Computed values

Task: estimate the DFT (PBE) result for a sheet of PtSTe (remark: doubtful).
Answer: E<sub>vac</sub> − E<sub>F</sub> 3.96 eV

Task: estimate the DFT (PBE) result for RuIr2Co2 [I4/mmm].
Answer: magnetic moment 0.68 μB/atom

Q: What does DFT (PBE) give for Ca<sub>2</sub>Sb [I4/mmm]?
A: The calculated bandgap energy is 0.00 eV.

Q: What does DFT (PBEsol) give for TiMoN<sub>2</sub> [P-3m1] (external pressure of 7.5 GPa)?
A: The cell volume per atom is 9.4 Å³/atom.

Task: estimate the HSEsol result for a freestanding sheet of VSeTe.
Answer: calculated bandgap energy 0.43 eV

Task: estimate the SevenNet-0 (machine-learned potential) result for MgZnGe2O6 [R3] (+1.6% uniaxial strain along [0001], other dimensions held).
Answer: strain-induced change in total energy 1.926 meV atom⁻¹ and uniaxial stress (tension positive) 3.713 GPa

Q: What does HSE06@PBE give for InAl<sub>5</sub>N<sub>6</sub> [R32]?
A: The calculated bandgap energy is 3.29 eV.

Q: What does SevenNet-l3i5 (machine-learned potential) give for LiAg2Tl [I4/mmm]?
A: The elastic modulus C<sub>44</sub> is 18.43 GPa, the polycrystalline Poisson's ratio ν (Hill average) is 0.397, the polycrystalline longitudinal sound velocity is 2.722 km/s, the S-wave velocity of the polycrystalline material is 1.127 km/s and the Debye temperature Θ<sub>D</sub> from the average sound velocity is 142.1 K.

Task: estimate the PET-OMat-S (machine-learned potential) result for CuCo<sub>3</sub> [P-6m2].
Answer: Voigt–Reuss–Hill shear modulus 76.35 GPa, E<sub>Hill</sub> 199.5 GPa, elastic modulus C<sub>11</sub> 294.6 GPa, elastic modulus C<sub>12</sub> 138.7 GPa, elastic modulus C<sub>13</sub> 91.91 GPa and elastic modulus C<sub>33</sub> 313.3 GPa

Q: What does r2SCAN meta-GGA give for hexagonal HgO [P3<sub>1</sub>21] (remark: doubtful: it includes the strain energy of another functional's geometry)?
A: The energy difference ΔE with respect to the Pnma phase is 3.52 meV atom⁻¹.

Task: estimate the DFT (PBEsol) result for CoNiAl<sub>2</sub> [P4/mmm].
Answer: cell volume per atom 11.5 Å³/atom

Task: estimate the DFT-LDA result for Zn<sub>6</sub>WO<sub>8</sub> [Fm-3m] (remark: doubtful).
Answer: Voigt–Reuss–Hill shear modulus 46.66 GPa, E<sub>Hill</sub> 125.6 GPa, elastic modulus C<sub>11</sub> 182.9 GPa, elastic modulus C<sub>12</sub> 112.9 GPa, elastic modulus C<sub>44</sub> 56.57 GPa and polycrystalline Poisson's ratio ν (Hill average) 0.346

Task: estimate the MEAM (force field) result for FeCoMnNi [Pmmm] (uniaxial strain ε = +2% along [100]).
Answer: strain-induced change in total energy 1.875 meV atom⁻¹ and uniaxial stress (tension positive) 2.666 GPa

Task: estimate the DFT (PBE) result for MoGe3 [Pm-3n].
Answer: formation enthalpy 0.26 eV/atom

Task: estimate the r2SCAN meta-GGA result for Ag3In3Bi2 [Pm] (-1% biaxial strain in the (001) plane).
Answer: lattice parameter a 5.610 Å, unit cell dimension b 4.508 Å, c lattice constant 8.040 Å, theoretical density 9.102 g/cc, average nearest-neighbor distance ⟨d<sub>NN</sub>⟩ 2.911 Å and min. Ag–1NN distance 2.833 Å

Task: estimate the MACE-MPA-0 (machine-learned potential) result for Sc<sub>2</sub>GeSiO<sub>7</sub> [Cm].
Answer: softest optical mode frequency at q = 0 (negative if unstable) 91.63 cm⁻¹